HfO2 with an interfacial layer of SiO2 on Si0.75Ge0.25(001) strained to match silicon, O vacancy with added H and OH (charge 0; 0.2 Å into the amorphous SiO2 from the Si0.75Ge0.25/SiO2 interface at the channel's upper face; nearest its centre are O at 1.0 Å, H at 1.2 Å and Si at 1.5 Å) in a stack by PBEsol on HSE06 geometries (remark: atoms' shifts narrowly missed their lab check; one small model of the interface; the alloy is an ordered stand-in) => defect-induced Si 2p BE shift in the initial-state approximation (one atom, 1.5 Å from the defect center) -0.48 eV, defect-induced O 1s BE shift in the initial-state approximation (one atom, 1.7 Å from the defect center) 0.04 eV, defect-induced Si 2p BE shift in the initial-state approximation (one atom, 2.7 Å from the defect center) 0.11 eV, defect-induced Ge 2p BE shift in the initial-state approximation (one atom, 2.8 Å from the defect center) -0.06 eV, defect-induced Si 2p BE shift in the initial-state approximation (one atom, 2.9 Å from the defect center) -0.07 eV, defect-induced Si 2p BE shift in the initial-state approximation (one atom, 3.2 Å from the defect center) 0.01 eV
simulation model 2 of a non-crystalline SiO2 layer over non-crystalline InGaZnO4, O vacancy with added 2 F (charge 0; 5.3 Å into the amorphous SiO2 from the interface; nearest its centre are O at 1.4 Å, Si at 1.9 Å and O at 2.0 Å) in a stack by PBEsol on HSE06 geometries (remark: atoms' shifts narrowly missed their lab check; one small model of the interface) => defect-induced Si 2p BE shift in the initial-state approximation (one atom, 2.7 Å from the defect center) -0.03 eV, defect-induced O 1s BE shift in the initial-state approximation (one atom, 3.1 Å from the defect center) -0.08 eV, defect-induced O 1s BE shift in the initial-state approximation (one atom, 3.4 Å from the defect center) -0.17 eV, defect-induced Si 2p BE shift in the initial-state approximation (one atom, 3.8 Å from the defect center) 0.24 eV, defect-induced O 1s BE shift in the initial-state approximation (one atom, 3.8 Å from the defect center) 0.01 eV, defect-induced O 1s BE shift in the initial-state approximation (one atom, 3.9 Å from the defect center) 0.07 eV
Si(001)–SiO2 interface, Si dangling bond (backed by three Si, a model of the Pb1 centre) with added F (charge 0; at the interface; nearest its centre are F at 0.8 Å, Si at 0.8 Å and Si at 2.7 Å) in a stack by PBEsol on HSE06 geometries (remark: atoms' shifts narrowly missed their lab check; one small model of the interface) => defect-induced Si 2p BE shift in the initial-state approximation (one atom, 0.8 Å from the defect center) 0.82 eV, defect-induced Si 2p BE shift in the initial-state approximation (one atom, 2.7 Å from the defect center) -0.05 eV, average initial-state Si 2p BE shift due to the defect for 2 atoms 2.8 Å from its center -0.03 eV, initial-state contribution to the defect-induced O 1s binding-energy shift ΔEB of an individual atom 3.3 Å from the defect center (algebraically lower of 2 distinct shifts at that distance) -0.08 eV, initial-state O 1s BE shift due to the defect for the atom with the higher of 2 distinct values 3.3 Å from its center -0.02 eV, average initial-state O 1s BE shift due to the defect for 2 atoms 3.5 Å from its center -0.01 eV
Si(001)–Si3N4 interface, N vacancy (charge 0; spin moment 1 μB; 4.3 Å into the amorphous Si3N4 from the interface; nearest its centre are Si at 1.6 Å, Si at 1.7 Å and Si at 2.0 Å) in a stack by PBEsol on HSE06 geometries (remark: atoms' shifts narrowly missed their lab check; one small model of the interface) => defect-induced Si 2p BE shift in the initial-state approximation (one atom, 1.6 Å from the defect center) 0.09 eV, defect-induced Si 2p BE shift in the initial-state approximation (one atom, 1.7 Å from the defect center) 0.16 eV, defect-induced Si 2p BE shift in the initial-state approximation (one atom, 2.0 Å from the defect center) -0.44 eV, average initial-state N 1s BE shift due to the defect for 2 atoms 2.7 Å from its center 0.21 eV, average initial-state N 1s BE shift due to the defect for 2 atoms 2.8 Å from its center 0.19 eV, initial-state contribution to the defect-induced N 1s binding-energy shift ΔEB of an individual atom 2.9 Å from the defect center (algebraically lower of 2 distinct shifts at that distance) 0.10 eV
HfO2/SiO2 on Si(001), interstitial O (charge 0; 1.1 Å into the amorphous SiO2 from the Si/SiO2 interface at the channel's upper face; nearest its centre are O at 0.0 Å, Si at 1.6 Å and Si at 1.6 Å) in a stack by PBEsol on HSE06 geometries (remark: atoms' shifts narrowly missed their lab check; one small model of the interface; atoms move off their sites) => initial-state contribution to the defect-induced Si 2p binding-energy shift ΔEB of an individual atom 1.6 Å from the defect center (algebraically lower of 2 distinct shifts at that distance) -0.07 eV, initial-state Si 2p BE shift due to the defect for the atom with the higher of 2 distinct values 1.6 Å from its center -0.01 eV, initial-state contribution to the defect-induced O 1s binding-energy shift ΔEB of an individual atom 2.5 Å from the defect center (algebraically lower of 2 distinct shifts at that distance) -0.12 eV, initial-state O 1s BE shift due to the defect for the atom with the higher of 2 distinct values 2.5 Å from its center -0.06 eV, defect-induced O 1s BE shift in the initial-state approximation (one atom, 2.6 Å from the defect center) -0.04 eV, average initial-state O 1s BE shift due to the defect for 2 atoms 2.7 Å from its center 0.00 eV